Calculations on the band of the wag of SiH2 bonded to two Si (mixed with the twist of SiH2 bonded to two Si; one mode per cell) at the reacting site after the step Si2H6(g) → Si2H5* + H* (at the two atoms of one dimer (bare Si and bare Si)) on clean Si(001)-(2×1) surface (lateral cell size 2.4 nm²) with rev-vdW-DF2 (remark: the product may have lower forms) yield an ω_harm of 625 cm-1.